formula  space group  case  method  formation energy [eV per atom]  observed
Pd3Te8  #148  -  r²SCAN  -0.2  -
TaTi4C5  #139  -  r²SCAN  -1.0  -
MgZr31Ga16  Fmm2  -  r²SCAN  -0.5  -
CrTa2S6  P-31m  -  r²SCAN+rVV10  -1.1  -
PoO2  Pbca  -  HSE  -0.9  PoO2 (Fm-3m): formation enthalpy -60 kcal/mol, or -0.867 eV/atom (298 K)
ZnGeAsP  #24  -  r²SCAN  -0.3  -
Ga5As3Te3  Pc  -  r²SCAN+rVV10  -0.4  -
2H-tungsten disulfide  -  -  r²SCAN+D4  -0.9  formation enthalpy -259.4 kJ/mol, or -0.8962 eV/atom (hexagonal, 298 K)
cesium zirconate (Cs2ZrO3)  #63  -  HSE  -2.5  -
SnMg2GeN4  #7  -  HSE  -0.5  -
CdCu2GeTe2S2  #5  -  r²SCAN+rVV10  -0.3  -
FeCaC  #129  -  r²SCAN+rVV10  0.0  -
U8Ge23  P4/mmm  no spin  r²SCAN  -0.2  -
SnSi53  #216  -  HSE  0.0  -
Pt7B3  #186  -  r²SCAN  -0.2  -
Ga7Fe8BeTe8O48  #1  -  HSE  -1.4  -